At the r2SCAN meta-GGA level, wurtz-stannite copper zinc germanium selenide (-0.8% biaxial strain in the (100) plane) shows a first-shell Cu bond distance (max.) of 2.413 Å and a strain along the (100) plane normal of 0.689 %.
According to r2SCAN meta-GGA, Ga₃CuAgNi₃ [Pmm2] (at 4 GPa) has a first-shell Cu bond distance (max.) of 2.708 Å and a volumetric change of -2.634 %.